According to r2SCAN+rVV10, SSeW (space group #157) has a magnetic moment per atom of 0.00 μ_B/atom.
According to DFT-r2SCAN, CuNi3P8 (space group #12) has a magnetic moment per atom of 0.00 μ_B/atom.
According to rev-vdW-DF2, S2Ti (space group #64) has a magnetic moment per atom of 0.00 μ_B/atom.
At the DFT-r2SCAN level, CaPt3O6 (space group Immm) shows a magnetic moment per atom of 0.00 μ_B/atom.
According to HSEsol, CsCuHfSe3 (space group Cmcm) has a magnetic moment per atom of 0.00 μ_B/atom.
At the DFT-r2SCAN level, K2LiVO4 (space group P21) shows a magnetic moment per atom of 0.00 μ_B/atom.
According to DFT-r2SCAN, LiTl2CrF6 (space group Fm-3m) (remark: the magnetic order is undecided) has a magnetic moment per atom of 0.30 μ_B/atom.
According to DFT-r2SCAN, Be3Ru (space group #59) has a magnetic moment per atom of 0.00 μ_B/atom.